First-principles data

TiS2 in P63mc by PET-OMAD-S (machine-learned potential) (remark: doubtful: it includes the strain energy of another functional's geometry) -> formation enthalpy -1.36 eV per atom [measured: TiS2 (A (low-temperature solid), P-3m1): formation enthalpy -407.1 kJ/mol, or -1.4064 eV/atom (298 K)]
VHf2NbO8 in I-4, fixed AlHf2NbO8 cell by TPSS -> net spin moment 0.17 Bohr magnetons per atom
skutterudite LaOs4As12 by LAK (remark: doubtful: it includes the strain energy of another functional's geometry) -> formation enthalpy -0.38 eV per atom
LiHNb2O6 in R3 by MACE-MPA-0 (machine-learned potential) -> formation enthalpy -2.26 eV per atom
GaAlAsSb in P3m1, -1% isotropic strain within the (0001) plane by PET-OMAD-S (machine-learned potential) -> minimum optical phonon frequency ω_min at the Γ point (imaginary modes negative) 51.90 cm^-1
WTaIr2Co4 in Amm2 by PET-OMat-S (machine-learned potential) -> volume per atom 13.0 Å3/atom
Mg3Zn2O5 in R-3m, pressurized to 2 GPa by PBE -> change in cell volume -1.230 %
Fe2GeSi in P-6m2 by PBEsol -> formation enthalpy -0.32 eV per atom
CoSe in Cmcm, -2% isotropic strain within the (001) plane by PBE -> longest Se–X distance (X = first-shell neighbor) 2.438 Å, strain perpendicular to the (001) plane 1.073 %
Cd7S3Se2Te2 in Imm2 by PBEsol+D3(BJ) -> calculated band gap 0.22 eV
GeOS in P4/nmm by r²SCAN+rVV10 -> electronic density of states near the Fermi level (within about 0.2 eV) 0.449 states/eV per atom
ScAlNb2O8 in Cm by MACE-MPA-0 (machine-learned potential) (remark: without LO-TO splitting) -> maximum zone-center phonon frequency (no LO-TO splitting) 871 cm^-1